First-principles data

compound & space group & case & theory & remark & result \\
\hline
Ta2HfC3 & P-3m1 & under biaxial strain of -1.2% in the (0001) plane & GGA-PBE & - & density of states within about 0.2 eV of the Fermi level 0.281 states/eV per atom; energy relative to the unstrained cell 6.849 meV/atom; mean in-plane stress, positive in tension -7.408 GPa \\
IrAl2 & P4/mmm & - & revPBE & - & density of states within about 0.2 eV of the Fermi level 0.313 states/eV per atom; mean Fermi velocity 8.660 10⁵ m/s; shear modulus (Hill average) 71.11 GPa; Young's modulus (Hill average) 183.5 GPa; elastic constant C11 283.6 GPa; elastic constant C12 34.27 GPa \\
ordered KAl1.5Ga1.5 & R3m & at the lattice parameters of K2In3Ga3 & r²SCAN & - & density of states within about 0.2 eV of the Fermi level 0.230 states/eV per atom \\
Co3Rh & Cmmm & - & GGA-PBE & - & density of states within about 0.2 eV of the Fermi level 1.313 states/eV per atom; spin polarisation near the Fermi level -50.57 %; largest spin moment on one atom 1.798 μB \\
LaNbS4 & Cm & at 2 GPa & revTPSS & - & density of states within about 0.2 eV of the Fermi level 0.516 states/eV per atom \\
Cr2HF & P-4m2 & 6 GPa & LDA & not the ground state & density of states within about 0.2 eV of the Fermi level 1.145 states/eV per atom; largest spin moment on one atom 0.000 μB \\
AlAgCaLi & F-43m & 10 GPa & GGA-PBE & - & density of states within about 0.2 eV of the Fermi level 0.525 states/eV per atom; mean Fermi velocity 4.715 10⁵ m/s \\
V3Ta2CN4 & Cm & - & GGA-PBEsol & - & density of states within about 0.2 eV of the Fermi level 0.455 states/eV per atom \\